Computed values

PbZrF$_6$(110) surface (#67), 12.5 Å thick film by HSE06 → theoretical bandgap energy 6.74 eV
HfZr$_3$Se$_8$ (#166), nanosheet, thickness of 2 layers by HISS+SOC → theoretical bandgap energy 1.16 eV